Calculated properties

Formula & Space group & System & Method & Remark & Result \\
\hline
gaseous ScH(NEtMe)2 & - & name: bis(ethylmethylamido)hydridoscandium & ωB97M-V//ωB97X-D3(BJ) & - & N 2p weight in the hole orbital created by vertical ionization 70 %; H 1s weight in the hole orbital created by vertical ionization 13 %; Sc 3d weight in the hole orbital created by vertical ionization 7 %; C 2p weight in the hole orbital created by vertical ionization 6 %; root-mean-square (RMS) radius of the orbital from which the electron is removed in vertical ionization 1.7 Å \\
HZO & Pc & interstitial H adjacent to a La-on-Zr substitution, an ordered alloy, in its lowest form at each charge & r2SCAN & not checked against measurements & relaxation volume (charge state -2, electron reservoir at the VBM) 15.7 Å3; V$_{rel}$ (q = -2, E$_{F}$ = CBM) 11.5 Å3; rate of change of the formation energy with equibiaxial tensile strain in (001), charge -2, Fermi level at the top of the valence band -180 meV/%; formation energy change per unit tensile strain under [100] uniaxial stress, q = -2, E$_{F}$ at the valence band maximum -20 meV/% \\
a rearranged form of bare monoclinic ZrO2(001), after adsorbing 5.6 HF per nm² & - & 1.07 nm² cell & r²SCAN+rVV10 & a rebuilt layer, which a real surface needn't reach; from a provisional projection & mean ICOHP per F–Zr bond, added F with 2 Zr neighbours -3.49 eV; ICOBI_avg (F–Zr) for added F with 2 F–Zr bonds 0.38 \\
amorphous InGaZnO$_{4}$ surface carrying 6.9 × 10¹⁴ OH/cm² & - & band of the O-H stretch of hydrogen-bonded OH bonded to two Zn (one mode per cell) at the reacting site before the step O-H* + O-SiH2(NHtBu)* → (O)2SiH2* + tBuNH2 (earlier: SiH2(NHtBu)2 binds at O-H and loses NHtBu as tBuNH2), 1.2 nm² cell & r²SCAN+rVV10 & such values missed their lab check in r2SCAN+rVV10; one small patch, and a learned potential made the glass & wave number (harmonic) 3671 cm^-1; harmonic band position after H → D exchange 2672 cm^-1 \\
rhombohedral LAO & - & Fe-on-Al substitution, net spin 4 μB at charge +1 and 5 μB at charge 0 & DD-r²SCAN + one-dimensional multiphonon theory with HSE06 coupling & the carrier changes its orbital on the way; from an extrapolated curve; such values missed their lab check badly, and real capture can be far faster & direct nonradiative multiphonon hole capture cross section at T = 300 K, initial charge state 0 1.7e-15 cm² \\
a-InGaZnO (In:Ga:Zn = 3:2:1) & - & In atom (bonded to 6 O; to 5 O without the defect; 2.86 Å from the defect) at interstitial H (charge +1; as a hydroxyl; nearest metals Ga at 2.4 Å, Ga at 2.6 Å, Ga at 2.6 Å, In at 2.6 Å and In at 2.9 Å) & r2SCAN & not checked against measurements; a learned potential made the glass; without the cell's charged background, about 0.2 eV higher per unit of positive charge; with the core hole its sign may differ & In 1s binding energy shift in the initial-state approximation, relative to the In mean in the pristine film 0.30 eV; In 1s BE shift (initial state only, same atom, defective minus pristine) 0.29 eV \\
clean Pd(111) surface after uptake of 7.6 Br atoms/nm² & - & removal of one surface atom as PdBr2(g), 0.79 nm² cell & r²SCAN+rVV10 & not checked against measurements; a rebuilt layer, which a real surface needn't reach; an upper bound; its electronic state is in doubt; r2SCAN+rVV10's magnetism here may be an artefact & removal energy at the easiest site found, with any ligands taken from the surface 3.13 eV \\
ferroelectric orthorhombic hafnia & - & interstitial H adjacent to a Sr-on-Hf substitution, charge 0, spin 1/2, about C1 symmetry, nucleus: Hf with 7 O at 2.02 to 2.24 Å, 3.1 Å from the atom with the most spin & DD-PBE0 on HSE06 geometries & this charge is never the stable one; the electron may be partly the host's own; the isotropic part lacks core polarization & ¹⁷⁷Hf isotropic hyperfine parameter a$_{iso}$ -6.25 MHz; ¹⁷⁷Hf anisotropic hyperfine parameter b (A∥ = a + 2b) -0.25 MHz \\